RPBE on r2SCAN+rVV10 geometries gives single Sn atom on S-deficient freestanding monolayer 1T-TiS2, with a closest pair of S atoms removed from the top and bottom surfaces (remark: the same calculation in r2SCAN+rVV10 missed its lab check; includes a lasting relaxation of the sheet; the empty opening is metastable) a depth of the deepest binding site below the free-atom energy (positive if bound) of 2.65 eV, an E_TS − E_free atom for penetration through the sheet of -0.92 eV, an energy change from an adatom on the pristine sheet to the most stable site of 0.24 eV and a transition-state energy for passing through the sheet, relative to an adatom on the pristine sheet of 1.97 eV.

RPBE on rescaled r2SCAN geometries gives the Ti_Cu-N_i pair in cubic Cu (copper) in Fm-3m (supercell of 108 sites, pair distance 4.09 Å, 1 shared host neighbour, N with 6 neighbouring Cu) (remark: not checked against measurements; may not be converged with the k-mesh) an E_b (positive if bound) of 0.023 eV.

r2SCAN+rVV10 predicts that a lone W atom on free-standing graphene with a single C vacancy, strained by +2% biaxially (remark: this method missed its lab check) has a depth of the deepest binding site below the free-atom energy (positive if bound) of 8.92 eV, an E_TS − E_free atom for penetration through the sheet of -5.32 eV, a most favourable site energy per W atom relative to bulk W of -0.57 eV, a ΔE_TS for passing through the sheet (ref. bulk W) of 3.04 eV, an energy change from an adatom on the pristine sheet to the most stable site of -8.21 eV and a transition-state energy for passing through the sheet, relative to an adatom on the pristine sheet of -4.60 eV.

DFT (r2SCAN) gives the Al-C pair (Al on Ir's site and interstitial C) in Ir in Fm-3m (108-site supercell) (remark: not checked against measurements; the interaction reaches far, so further shells and periodic images may matter) a binding energy E_b in the most energetically favorable arrangement identified (positive values indicate attraction) of 0.172 eV.

RPBE on r2SCAN+rVV10 geometries gives single Au atom on freestanding pristine monolayer InSe (remark: the same calculation in r2SCAN+rVV10 missed its lab check) a depth of the deepest binding site below the free-atom energy (positive if bound) of 1.29 eV.

HSE06+rVV10 on r2SCAN+rVV10 geometries predicts that isolated Cs atom on substrate-free 1H-MoSe2 single layer with a through-thickness Se divacancy, one Se atom missing from each face at the same lateral site (remark: the same calculation in r2SCAN+rVV10 missed its lab check) has a depth of the deepest binding site below the free-atom energy (positive if bound) of 3.06 eV, an E_TS − E_free atom for penetration through the sheet of 1.04 eV, an energy change from an adatom on the pristine sheet to the most stable site of -1.25 eV and a transition-state energy for passing through the sheet, relative to an adatom on the pristine sheet of 2.86 eV.

RPBE on rescaled r2SCAN geometries predicts that the Al-O pair (Al on Rh's site and interstitial O) in Rh in Fm-3m (108-site supercell) (remark: not checked against measurements; the interaction reaches far, so further shells and periodic images may matter) has a binding energy E_b in the most energetically favorable arrangement identified (positive values indicate attraction) of 0.799 eV.

RPBE on r2SCAN+rVV10 geometries predicts that Ir single atom on free-standing 1L 1H-MoS2 with three S column vacancies about one ring (remark: the same calculation in r2SCAN+rVV10 missed its lab check) has a depth of the deepest binding site below the free-atom energy (positive if bound) of 5.89 eV and an energy change from an adatom on the pristine sheet to the most stable site of -3.44 eV.

RPBE on r2SCAN+rVV10 geometries predicts that single In atom on suspended graphene with one C vacancy and N substituted at all 3 rim sites (remark: the same calculation in r2SCAN+rVV10 missed its lab check) has a depth of the deepest binding site below the free-atom energy (positive if bound) of 3.02 eV, an E_TS − E_free atom for penetration through the sheet of 2.20 eV, an energy change from an adatom on the pristine sheet to the most stable site of -2.66 eV and a transition-state energy for passing through the sheet, relative to an adatom on the pristine sheet of 2.56 eV.

rev-vdW-DF2 on r2SCAN+rVV10 geometries gives one Mn atom on free-standing monolayer 1H-WSe2 with two Se vacancies, one in each face and as close as they can be (remark: the same calculation in r2SCAN+rVV10 missed its lab check) a depth of the deepest binding site below the free-atom energy (positive if bound) of 2.80 eV, an E_TS − E_free atom for penetration through the sheet of -0.71 eV, an energy change from an adatom on the pristine sheet to the most stable site of -2.44 eV and a transition-state energy for passing through the sheet, relative to an adatom on the pristine sheet of -0.35 eV.

r2SCAN+rVV10 gives single Ga atom on S-deficient freestanding monolayer 1T-SnS2, with a closest pair of S atoms removed from the top and bottom surfaces (remark: this method missed its lab check) a depth of the deepest binding site below the free-atom energy (positive if bound) of 2.20 eV, a most favourable site energy per Ga atom relative to bulk Ga of 0.84 eV and an energy change from an adatom on the pristine sheet to the most stable site of 0.06 eV.

RPBE on r2SCAN+rVV10 geometries gives one sodium atom on an unsupported hexagonal BN monolayer with a 21.8° tilt boundary of five- and seven-membered rings, with B-B bonds (remark: the same calculation in r2SCAN+rVV10 missed its lab check) a depth of the deepest binding site below the free-atom energy (positive if bound) of 0.15 eV, an E_TS − E_free atom for penetration through the sheet of 5.65 eV, an energy change from an adatom on the pristine sheet to the most stable site of -0.17 eV and a transition-state energy for passing through the sheet, relative to an adatom on the pristine sheet of 5.63 eV.